compound & symmetry & functional & enthalpy of formation [eV atom⁻¹] \\
\hline
Ba3GeO5 & I4/mcm, No. 140 & DFT-PBE & -2.47 \\
Y4CrGa12 & Im-3m & DFT-PBE & -0.50 \\
HfWN & Cm & PET-MAD-S 1.6 (machine-learned potential) & -0.86 \\
Ru2Co2PtSi10 & R3m, No. 160 & DFT-PBEsol & -0.47 \\